{"formula": "amorphous SiO2 with 4.1 OH/nm²", "case": "band of the symmetric C-H stretch of CH3 bonded to N (one mode per cell) at the reacting site after the step (O)2Hf(NEtMe)2* + H2O → (O)2Hf(NEtMe)(OH)* + HNEtMe (earlier: Hf(NEtMe)4 binds at O-H and loses NEtMe as HNEtMe, then the grafted group loses NEtMe as HNEtMe to another O-H), cell area 1.5 nm²", "xc": "rev-vdW-DF2", "remark": "not checked against measurements; one small patch, and a learned potential made the glass; the product may have lower forms", "surface-normal component of the infrared intensity per cell [km/mol]": 1.5}
{"formula": "(0001) surface of β-Si3N4 bearing 6.0 NH2 and 6.0 NH per square nanometer", "case": "band of the twist of NH2 bonded to Hf and Si (mixed with the rock of NH2 bonded to Si; the higher in wavenumber of 2 such; one mode per cell) at the reacting site after the step N-H* + N-Hf(NH2)3* → (N)2Hf(NH2)2* + NH3 (earlier: HfCl4 binds at N-H and loses Cl as HCl, then NH3 replaces the grafted group's Cl with NH2, releasing HCl (three times)), cell area 1.5 nm²", "xc": "r²SCAN+rVV10", "remark": "not checked against measurements; the product may have lower forms", "surface-normal component of the infrared intensity per cell [km/mol]": 5.2}
{"formula": "clean p(2×2)-reconstructed Si(100) surface with asymmetric dimers", "case": "band of the Si-Cl stretch of Cl bonded to Si (one mode per cell) at the reacting site before the step HfCl3* → HfCl2* + Cl* (earlier: HfCl4 dissociates at its bond to Cl), cell area 1.2 nm²", "xc": "rev-vdW-DF2", "remark": "not checked against measurements", "surface-normal component of the infrared intensity per cell [km/mol]": 15}
{"formula": "bare Mo(110) surface", "case": "band of the antisymmetric deformation of CH3 bonded to three Mo (mixed with the umbrella of CH3 bonded to three Mo; the lower in wavenumber of 2 such; one mode per cell) at the reacting site after the step NMe2* → NMe* + CH3* (earlier: NMe2 is adsorbed alone), cell area 1.1 nm²", "xc": "r²SCAN+rVV10", "remark": "not checked against measurements; the product may have lower forms", "surface-normal component of the infrared intensity per cell [km/mol]": 3.3}
{"formula": "amorphous HfO2 with 6.7 OH/nm²", "case": "band of the bend of OH bonded to two Hf (the 5th highest in wavenumber of 6 such; one mode per cell), cell area 1.2 nm²", "xc": "rev-vdW-DF2", "remark": "not checked against measurements; one small patch, and a learned potential made the glass", "surface-normal component of the infrared intensity per cell [km/mol]": 43}